DFT results

| Formula | Functional | Remark | Result |
|---|---|---|---|
| zinc-blende GaBi(100) | r2SCAN+rVV10 | - | WF 4.30 eV |
| cubic GaP(110)/hexagonal LaSeF(10-10) | r2SCAN+rVV10 | - | work of separation (WoS) 0.521 J/m²; shortest film–substrate distance 1.91 Å; interfacial dipole energy 1.04 eV |
| orthorhombic NiGe(001)/α-W(110) | r2SCAN+rVV10 | - | work of separation (WoS) 3.76 J/m²; shortest film–substrate distance 2.49 Å; Φ(NiGe) − Φ(W) -0.384 eV |
| P63/mmc Tm(10-10) on P63/mmc Hf2S(0001) | r2SCAN+rVV10 | - | work of separation (WoS) 3.18 J/m²; shortest film–substrate distance 2.48 Å; Φ(Tm) − Φ(Hf2S) -2.45 eV |
| Heusler Cu2HfAl(221) | r2SCAN | - | WF 3.86 eV |
| tetragonal PtS(101) covered by trigonal SrMg2N2(10-11) | r2SCAN+rVV10 with HSE06 band edges | - | ΔEv (SrMg2N2 relative to PtS) 0.184 eV; ΔEc (SrMg2N2 relative to PtS) 1.56 eV |
| hexagonal Mg(0001)/cubic SrN2O6(111) | r2SCAN+rVV10 | this method failed a lab check: work of separation | work of separation (WoS) 4.99 J/m² |
| tetragonal Zr2Ni(110)/monoclinic ZnSiO3(100) Schottky contact | r2SCAN+rVV10 with HSE06 band edges | this method failed a lab check: a barrier's change between two metals on one substrate | n-type Schottky barrier 0.366 eV; p-type Schottky barrier 5.18 eV |